Computed values

1. orthorhombic Cs4SnF6 in #44: HSE06 hybrid DFT computed band gap 4.35 eV